DFT results

* fluorite-type LaH2 (Fm-3m), (110)-oriented surface, 4.0 Å slab: DFT-r2SCAN (remark: doubtful: it includes the strain energy of another functional's geometry) surface energy σ 0.91 J m-2
* Fe3Co2Ni (Cmmm), (010)-oriented surface, 17.5 Å slab: EAM (force field) surface energy σ 1.72 J m-2
* MoPt (Pmma), (100)-oriented surface, 9.0 Å slab: MEAM (force field) surface energy σ 2.29 J m-2
* ordered In0.5Ga0.5Sb (P3m1), (11-20)-oriented surface, 4.5 Å slab: DFT-PBE surface energy σ 0.28 J m-2
* W3Ge2Si4 (Fmm2), (010)-oriented surface, 13.8 Å slab: DFT (LDA) (remark: doubtful: it includes the strain energy of another functional's geometry) surface energy σ 2.27 J m-2
* ZrMoN2 (P-6m2), (11-20)-oriented surface, 8.9 Å slab: PET-MAD-S 1.6 (machine-learned potential) surface energy σ 1.73 J m-2
* Mg2SnZn3S3Se3 (P31m), (10-10)-oriented surface, 6.0 Å slab: DFT-PBE surface energy σ 0.29 J m-2
* TiSiO4 (Cmmm), (100)-oriented surface, 12.6 Å slab: MACE-MPA-0 (machine-learned potential) surface energy σ 0.56 J m-2
* NaMnF4 (P21/c), (001)-oriented surface, 11.2 Å slab: DFT-PBE surface energy σ 0.24 J m-2
* rutile-type ZrO2, (001)-oriented surface, 4.9 Å slab: MACE-MPA-0 (machine-learned potential) surface energy σ 1.94 J m-2; vs measured: ZrO2 (monoclinic, P21/c): mean surface energy = 2.9 J/m² (surface enthalpy, hydrated surface, averaged over facets, calorimetry on nanoparticles)
* Pb6S5Se (C2/m), (010)-oriented surface, 6.3 Å slab: PET-OMat-S (machine-learned potential) surface energy σ 0.56 J m-2
* alpha-MoSi2 (I4/mmm), (001) surface, 15.6 Å film: DFT-r2SCAN (remark: doubtful: it includes the strain energy of another functional's geometry) surface energy σ 2.44 J m-2
* rocksalt PbSe (Fm-3m), (001)-oriented surface, 18.6 Å slab: SCAN (remark: doubtful: it includes the strain energy of another functional's geometry) surface energy σ 0.23 J m-2
* HfTaB2 (P4/mmm), (110) surface, 4.7 Å film: DFT-r2SCAN surface energy σ 2.28 J m-2
* α-PbO2-type GeO2 (Pbcn), (001) surface, 4.8 Å film: SevenNet-0 (machine-learned potential) surface energy σ 0.57 J m-2
* Sc2AlN3 (I4/mmm), (110) surface, 6.6 Å film: DFT-PBE surface energy σ 1.00 J m-2
* ordered W0.5Mo0.5Si2 (C2/m), (100)-oriented surface, 11.8 Å slab: SevenNet-0 (machine-learned potential) surface energy σ 1.18 J m-2
* Bi3SbSeTe5 (Cm), (010) surface, 4.3 Å film: DFT-PBEsol surface energy σ 0.29 J m-2
* Heusler Ni2MgSn, (110)-oriented surface, 12.9 Å slab: DFT-PBE (remark: doubtful: it includes the strain energy of another functional's geometry) surface energy σ 0.92 J m-2
* B1 PbS, (110)-oriented surface, 10.6 Å slab: PW91 (remark: doubtful: it includes the strain energy of another functional's geometry) surface energy σ 0.48 J m-2
* InN, (10-10)-oriented surface, 9.2 Å slab: DFT-PBEsol surface energy σ 1.34 J m-2
* Ru, (10-10)-oriented surface, 4.6 Å slab: DFT (LDA) surface energy σ 3.41 J m-2
* ordered Ga0.75Al0.25As (P3m1), (11-20)-oriented surface, 10.0 Å slab: DFT-PBE (remark: doubtful: it includes the strain energy of another functional's geometry) surface energy σ 0.52 J m-2
* PtAu (P-6m2), (11-20)-oriented surface, 7.0 Å slab: DFT-PBE (remark: doubtful: it includes the strain energy of another functional's geometry) surface energy σ 1.43 J m-2
* MnCo2Ge (Fm-3m), (110) surface, 8.0 Å film: DFT-PBEsol surface energy σ 2.20 J m-2
* AgCuAu2Sn2 (Immm), (100)-oriented surface, 6.0 Å slab: DFT-PBE surface energy σ 0.66 J m-2
* ordered CoGa0.5Al0.5 (P4/mmm), (110)-oriented surface, 8.0 Å slab: DFT (LDA) (remark: doubtful: it includes the strain energy of another functional's geometry) surface energy σ 2.35 J m-2
* zinc-blende AlP (F-43m), (110) surface, 7.7 Å film: DFT (LDA) surface energy σ 1.08 J m-2
* Cr (Im-3m), (001) surface, 12.7 Å film: DFT (LDA) (remark: doubtful: it includes the strain energy of another functional's geometry) surface energy σ 4.13 J m-2; vs measured: Cr (Im-3m): mean surface energy = 2.3 J/m² (solid-vapor, at the melting point)
* GaAlP2 (R3m), (11-20) surface, 7.8 Å film: RPBE surface energy σ 0.74 J m-2
* Fe2Co (Fmmm), (001) surface, 12.1 Å film: DFT-PBE surface energy σ 2.44 J m-2
* Zr2CN (C2/m), (010) surface, 8.2 Å film: PET-OMat-S (machine-learned potential) surface energy σ 2.74 J m-2